Simulation summary

Crystal & Space group & Case & measured & Functional & Remark & Result \\
\hline
Al$_{2}$Ga$_{2}$In$_{3}$As$_{7}$ & #1 & neutral Ga self-interstitial, 28-atom supercell, referenced to the pure elements & - & DFT-PBEsol & doubtful & formation energy E$_{f}$ 2.19 eV \\
silver tetracyanoborate & #215 & Hf dopant on an Ag site, 1 out of 4 & - & r2SCAN+rVV10 & doubtful: the run may have ended in a false, metastable or unconverged electronic or spin state & theoretical occupied-unoccupied gap 0.000 eV \\
MgV4AlC2 & P-6m2 & (11-20) surface, 4.4 Å film & - & DFT-HSE06 & doubtful: it includes the strain energy of another functional's geometry & specific surface energy 2.45 J m-2 \\
tetragonal tungstic oxide & #129 & Ti dopant on a W site, 1 out of 8 & undoped WO3 (P21/c): band gap = 2.7 eV (indirect) & DFT-HSE06 & - & theoretical widest band gap in the vicinity of the Fermi level 2.080 eV; theoretical occupied-unoccupied gap 0.000 eV \\
Zn$_{5}$Cu$_{4}$Pd & - & (110) slab, t ≈ 8 Å, outermost Zn atoms replaced with Cd & - & DFT-PBEsol & - & avg. NN distance r$_{NN}$ 2.532 Å; z$_{max}$ − z$_{min}$ of the atomic positions 7.486 Å; nearest-neighbour separation between a substitutional atom and the host film 2.663 Å \\
barium fluorozirconate & #67 & (1 1 0) surface, 6.3 Å thick film & - & DFT-HSE06 & - & specific surface energy 0.25 J m-2 \\
AgScFr$_{2}$Cl$_{6}$ & #225 & - & - & DFT-PBEsol & - & incompressibility 32 GPa \\
ordered V$_{2}$In$_{0.5}$Al$_{0.5}$C & #187 & - & - & HSEsol & - & N(E) within ~0.2 eV of E$_{F}$ 0.449 states/eV per atom \\
Ga$_{2}$Sr$_{5}$ & #15 & (0 0 1) surface, 8.1 Å thick film & - & DFT-HSE06 & - & N(E) within ~0.2 eV of E$_{F}$ 0.847 states/eV per atom \\
BaPb2SrO4 & Cmmm & - & - & DFT (LDA) & doubtful: the gap is so narrow that the bands may be inverted & hole conductivity effective mass (directional harmonic mean) 0.092 mₑ \\
GaV$_{4}$GeC$_{2}$ & #187 & (11-20) surface, 5.9 Å thick film & - & DFT-r2SCAN & - & N(E) within ~0.2 eV of E$_{F}$ 0.724 states/eV per atom \\
InCuPd$_{4}$ & #12 & neutral antisite Cu on the Pd sublattice (next to 2 Cu, 3 In and 7 Pd), 36-atom simulation cell & - & DFT-HSE06 & - & N(E) within ~0.4 eV of E$_{F}$ 0.274 states/eV per atom \\
ScNdGe & #139 & - & - & DFT-PBEsol & - & N(E) within ~0.2 eV of E$_{F}$ 2.400 states/eV per atom; spin polarisation of the electronic states near the Fermi level 82.66 %; maximum spin magnetic moment on a single atom 3.436 Bohr magnetons \\
NaSr2RuO6 & P21/c & neutral Na-on-Ru antisite, 40-atom cell & - & DFT-r2SCAN & - & avg. 1NN radial relaxation around the defect (+ outward, − inward) 0.220 Å; maximum displacement of a host atom from its unrelaxed position 0.592 Å \\
ZnNbTi$_{2}$ & #139 & (1 0 0) surface, 5.9 Å thick film & - & TM & - & workfunction 3.98 eV \\
ordered GaTe$_{0.25}$S$_{0.75}$ & #8 & P dopant on a S site (site 1 of 3), 1 out of 12 & - & PBEsol+D3(BJ) & doubtful: it includes the strain energy of another functional's geometry & substitution energy E$_{sub}$ 1.68 eV \\
Ru$_{5}$TiSi$_{4}$ & #123 & (1 0 1) surface, 5.8 Å thick film & - & DFT-PBEsol & - & specific surface energy 2.92 J m-2 \\
Ir$_{3}$Se$_{2}$Te$_{4}$ & #12 & - & - & DFT (LDA) & - & N(E) within ~0.2 eV of E$_{F}$ 0.194 states/eV per atom \\
T′-lanthanum copper oxide & #139 & H dopant on an O site (6-fold site), 1 out of 20 & - & r2SCAN+D3(BJ)-ATM & - & substitution energy E$_{sub}$ 2.40 eV \\
CuAg$_{9}$ & #83 & (1 1 0) surface, 9.0 Å thick film & - & DFT (LDA) & doubtful: it includes the strain energy of another functional's geometry & specific surface energy 1.66 J m-2 \\
hexagonal CoMnGe & #194 & Ir dopant on a Co site, 1 out of 12 & - & r2SCAN+rVV10 & - & N(E) within ~0.4 eV of E$_{F}$ 0.465 states/eV per atom; spin polarisation of the electronic states near the Fermi level -7.98 %; total magnetic moment per cell 51.55 Bohr magnetons; maximum spin magnetic moment on a single atom 3.667 Bohr magnetons \\
ZnAg$_{4}$Ca$_{5}$ & #123 & - & - & r2SCAN+rVV10 & - & mean atomic volume 24.4 Å3/atom \\
CdCa$_{2}$SbBr$_{3}$ & #123 & - & - & DFT-r2SCAN & - & reflectance R at λ = 589 nm 19.56 %; refractive index at 589 nm 2.499; extinction coefficient at 589 nm 0.429; refractive index at 193 nm 1.825; extinction coefficient at 193 nm 1.235 \\
VCsP$_{2}$S$_{7}$ & #5 & Ge dopant on a P site, 1 out of 6 & - & r2SCAN+D3(BJ) & doubtful: it includes the strain energy of another functional's geometry & substitution energy E$_{sub}$ 0.34 eV \\